First-principles data

r2SCAN meta-GGA predicts that TaNb₇C₂N₂ (Pm, monoclinic) has a mean distance from Nb to its 3 nearest neighbours of 2.186 Å and a mean distance from Ta to its 3 nearest neighbours of 2.165 Å.
r2SCAN meta-GGA gives Ta₇NbC₂N₂ (Pm, monoclinic) a mean distance from Nb to its 3 nearest neighbours of 2.199 Å and a mean distance from Ta to its 3 nearest neighbours of 2.176 Å.
DFT (PBE) predicts that Ta4Nb2CN5 (Pm) has a mean distance from Nb to its 3 nearest neighbours of 2.132 Å.
DFT (PBEsol) gives Ta2Nb4N3 (C2/m) a mean distance from Nb to its 3 nearest neighbours of 2.151 Å and a mean distance from Ta to its 3 nearest neighbours of 2.139 Å.